Calculated properties

Formula & Space group & Case & Theory & Remark & Result \\
\hline
Bi2InSbTe6 & - & neutral missing tellurium atom (next to 4 Bi, 1 In and 1 Sb) in a sheet, 20 atoms per supercell & PBE & doubtful & work function 4.5 eV \\
WMoTe4 & P21/m & - & optB88-vdW & - & enthalpy of formation -0.2 eV/atom \\